First-principles data

tetragonal SrAl₂SnO₆ in I-42m; DFT-PBEsol; volume 10 Å³ per atom